First-principles data

When Sb2O3 in P42/mcm (on the lattice of Y2O3) is calculated with r2SCAN, the ⟨d_NN⟩ is 2.308 Å and the average distance from the Sb site to its 6 nearest neighbors is 2.327 Å.
When TaVO₅ in No. 107 (on the lattice of TaNbO5) is calculated with PBE, the ⟨d_NN⟩ is 1.879 Å and the average distance from the V site to its 5 nearest neighbors is 1.871 Å.
We ran LDA on Ga3AsSb2 in I-4m2 (on the lattice of In3AsSb2) and found that its ⟨d_NN⟩ is 2.720 Å and its average distance from the Ga site to its 4 nearest neighbors is 2.738 Å.
When KLaFeBiO₆ in No. 216 (on the lattice of KLaFeNbO6) is calculated with PBEsol, the ⟨d_NN⟩ is 2.025 Å and the average distance from the Bi site to its 6 nearest neighbors is 2.040 Å.
When Ge₂Ga₂Te₅ in No. 164 (on the lattice of Ge2Sb2Te5) is calculated with rVV10, the ⟨d_NN⟩ is 2.936 Å and the average distance from the Ga site to its 6 nearest neighbors is 3.057 Å.
When a sheet of HfWS2Se2 is calculated with PBEsol, the ⟨d_NN⟩ is 2.478 Å, the distance between the outermost atomic planes is 3.306 Å, the length of lattice vector a is 3.344 Å, the b lattice parameter is 5.901 Å and the average distance from the Hf site to its 6 nearest neighbors is 2.580 Å.
When PbSnO3 in Pm-3m (on the lattice of PbTiO3) is calculated with PBEsol, the ⟨d_NN⟩ is 2.124 Å and the average distance from the Sn site to its 6 nearest neighbors is 1.962 Å.
We ran PBEsol on ordered Sc₀.₅Al₀.₅N in No. 164 (+3.6% shear strain between [1-100] and [0001]) and found that its ⟨d_NN⟩ is 2.106 Å, its shortest Sc nearest-neighbour distance is 2.167 Å and its maximum first-shell Sc–neighbour separation r_max is 2.221 Å.
We ran PBEsol on Li₂Cd₂NP in No. 160 (+3% shear strain between [0001] and [11-20]) and found that its ⟨d_NN⟩ is 2.314 Å, its shortest Cd nearest-neighbour distance is 2.301 Å and its maximum first-shell Cd–neighbour separation r_max is 2.827 Å.
We ran PBEsol on KHV₂O₆ in No. 146 (on the lattice of AgHV2O6) and found that its ⟨d_NN⟩ is 1.670 Å and its average distance from the K site to its 6 nearest neighbors is 2.443 Å.
We ran PBEsol on Cs₂Rb₂NBr in No. 6 (on the lattice of Cs2Rb2NCl) and found that its ⟨d_NN⟩ is 2.909 Å and its avg. 1NN shell distance (Br site) is 3.448 Å.
When orthorhombic MgGeN2 in Pna21 (+3% uniaxial strain along [010], other dimensions held) is calculated with PBEsol, the ⟨d_NN⟩ is 1.930 Å, the shortest Ge nearest-neighbour distance is 1.868 Å and the maximum first-shell Ge–neighbour separation r_max is 1.891 Å.
When InAsF4 in Cmmm (on the lattice of AgAsF4) is calculated with PBEsol, the ⟨d_NN⟩ is 2.082 Å and the average distance from the In site to its 6 nearest neighbors is 2.451 Å.
We ran r2SCAN on Cu₃PSe₄ in No. 31 (+1% biaxial strain in the (100) plane, other dimensions held) and found that its ⟨d_NN⟩ is 2.328 Å, its shortest Se nearest-neighbour distance is 2.269 Å and its maximum first-shell Se–neighbour separation r_max is 2.448 Å.
We ran r2SCAN on GaAlAsP in Cm (+3% uniaxial strain along [100], other dimensions held) and found that its ⟨d_NN⟩ is 2.410 Å, its shortest Ga nearest-neighbour distance is 2.402 Å and its maximum first-shell Ga–neighbour separation r_max is 2.475 Å.
When LiNbO3-type NiTiO₃ (+2% biaxial strain in the (0001) plane, other dimensions held) is calculated with r2SCAN, the ⟨d_NN⟩ is 1.913 Å, the shortest O nearest-neighbour distance is 1.873 Å and the maximum first-shell O–neighbour separation r_max is 2.164 Å.
We ran PBEsol on an ultrathin sheet of As₂Sb₂S₃Te₂Se and found that its ⟨d_NN⟩ is 2.527 Å, its distance between the outermost atomic planes is 6.672 Å, its length of lattice vector a is 3.828 Å, its b lattice parameter is 14.18 Å and its average distance from the As site to its 5 nearest neighbors is 2.622 Å.
We ran PBE on ordered Ga₀.₅Al₀.₅P in No. 160 (on the lattice of GaAlAs2) and found that its ⟨d_NN⟩ is 2.481 Å and its average distance from the P site to its 4 nearest neighbors is 2.484 Å.
We ran PBEsol on Ti₂TaNbB₈ in No. 47 (+3% biaxial strain in the (100) plane, other dimensions held) and found that its ⟨d_NN⟩ is 1.998 Å, its shortest Nb nearest-neighbour distance is 2.465 Å and its maximum first-shell Nb–neighbour separation r_max is 2.496 Å.
We ran PBEsol on Ti4MoN5 in P-6m2 (on the lattice of W4MoN5) and found that its ⟨d_NN⟩ is 2.145 Å and its average distance from the Ti site to its 6 nearest neighbors is 2.192 Å.
We ran PBEsol on NiCuSe₂S₂ in No. 10 (+4.5% shear strain between [010] and [100]) and found that its ⟨d_NN⟩ is 2.283 Å, its shortest Se nearest-neighbour distance is 2.370 Å and its maximum first-shell Se–neighbour separation r_max is 2.425 Å.
When Ba4Cu2O3Se3 in Cm (on the lattice of Ba4Cu2O3S3) is calculated with PBE, the ⟨d_NN⟩ is 2.346 Å and the avg. 1NN shell distance (Se site) is 2.407 Å.
When an ultrathin sheet of Bi₂S₃ (+1% biaxial strain in its plane) is calculated with r2SCAN, the ⟨d_NN⟩ is 2.633 Å, the distance between the outermost atomic planes is 6.236 Å, the shortest Bi nearest-neighbour distance is 2.587 Å and the maximum first-shell Bi–neighbour separation r_max is 3.064 Å.
We ran PBEsol on Zr₄SiC in No. 74 (on the lattice of Ti4SiC) and found that its ⟨d_NN⟩ is 2.263 Å and its avg. 1NN shell distance (Zr site) is 2.228 Å.
When ordered Sn₀.₄Si₀.₆ in No. 12 (+2.4% shear strain between [001] and [010]) is calculated with r2SCAN, the ⟨d_NN⟩ is 2.451 Å, the shortest Sn nearest-neighbour distance is 2.565 Å and the maximum first-shell Sn–neighbour separation r_max is 2.798 Å.
When Sn₃SeTe₂ in No. 139 (+5.4% shear strain between [001] and [100]) is calculated with PBEsol, the ⟨d_NN⟩ is 3.021 Å, the shortest Se nearest-neighbour distance is 2.955 Å and the maximum first-shell Se–neighbour separation r_max is 3.094 Å.
We ran PBEsol on ordered TiS₁.₅Te₀.₅ in No. 166 (on the lattice of Sn2S3Te) and found that its ⟨d_NN⟩ is 2.543 Å and its average distance from the Ti site to its 6 nearest neighbors is 2.571 Å.
When TiNbO₄ in No. 115 (on the lattice of TiGeO4) is calculated with PBE, the ⟨d_NN⟩ is 1.911 Å and the average distance from the Nb site to its 4 nearest neighbors is 1.913 Å.
We ran PBEsol on VW₃Ge₂Si₆ in No. 8 (+2% biaxial strain in the (100) plane, other dimensions held) and found that its ⟨d_NN⟩ is 2.603 Å, its shortest Ge nearest-neighbour distance is 2.586 Å and its maximum first-shell Ge–neighbour separation r_max is 2.741 Å.
We ran PBE on SnGeSi2O8 in C2 (+2.4% biaxial strain in the (100) plane, other dimensions held) and found that its ⟨d_NN⟩ is 1.675 Å, its shortest Si nearest-neighbour distance is 1.636 Å and its maximum first-shell Si–neighbour separation r_max is 1.642 Å.
When ordered MoAs₀.₅P₀.₅ in No. 187 (on the lattice of Ta2AsP) is calculated with PBEsol, the ⟨d_NN⟩ is 2.534 Å and the average distance from the Mo site to its 6 nearest neighbors is 2.563 Å.
When Ge₂HfTiO₆ in No. 123 (on the lattice of Sn2HfTiO6) is calculated with PBEsol, the ⟨d_NN⟩ is 2.115 Å and the average distance from the Ge site to its 12 nearest neighbors is 2.834 Å.